1. Nd₄SrS₅F₄ in P4/nmm: r²SCAN mean specific surface energy of the Wulff polyhedron 0.55 J/m², fraction of the Wulff shape covered by the predominant {hkl} family 52 %, ECS flatness 2.32, degree of elongation of the equilibrium particle shape 1, sphericity (Wulff construction) 0.79, E_form (5 nm NP) -3.092 eV/atom
2. RuSrS₂ in R3̄m: r²SCAN B0 103 GPa
3. AlMgBO₄ in Pnma, neutral vacant Al site (Vac_Al), under aluminum-rich conditions: r²SCAN E_f 11.23 eV
4. ZrOs in Pm-3m: r²SCAN mass density 13.33 g/cc, energy above the convex hull of competing phases -113 meV atom⁻¹, cohesive energy of the solid 7.49 eV/atom, DOS at EF 0.18 per eV per atom
5. Lu2ScB3O9 in C2/c: r²SCAN cell volume per atom 10.1 Å³/atom
6. ZrO2: monoclinic ZrO2 with 3 C and 1 H added, and 2 O removed, in charge state +1, structure 0714e2: r²SCAN ΔE vs. initial structure -6.03 eV
7. PdNiO₄ in P2/m: r2SCAN+rVV10 E_f -0.68 eV/atom
8. Fe₂SrBaO₆ in P4/mmm, neutral vacant O site (Vac_O): r2SCAN+U total magnetic moment change ΔM upon vacancy formation 1.75 Bohr magnetons
9. spinel Sc₂CdS₄, (1 0 0)-oriented surface, alternate slab termination: r2SCAN+rVV10 (remark: may be polar) surface formation energy 0.93 J/m²
10. Ba2YTaO6 in Fm-3m, (110) surface: r²SCAN surface formation energy 1.46 J/m²
11. Al₂GaB₃ in P3̄m1, (0001)-oriented surface: r²SCAN DFT-r2SCAN reaction barrier for H₂ dissociation starting from the free molecule and clean surface 0.96 eV, r2SCAN transition-state energy for H₂ dissociation 0.96 eV
12. GaTlF₆ in R3̄: r2SCAN+rVV10 CBM effective mass 0.57 m_e
13. Pt₃Li₂Cs in P6/mmm, (0001)-oriented surface, alternate slab termination: PBE surface formation energy 1.25 J/m²
14. PaAl4 in Imma, interstitial H: BEEF-vdW binding energy of a single interstitial H atom -0.07 eV, ΔV on adding one H atom 1.7 Å³, change in total magnetization of the cell upon insertion of one H atom 0.00 Bohr magnetons
15. Na2Bi3Te6 in R-3m, (01-18) surface: r²SCAN E_vac − EF 4.26 eV
16. HgZr in P4/mmm, (1 1 0)-oriented surface: PBE surface formation energy 1.24 J/m²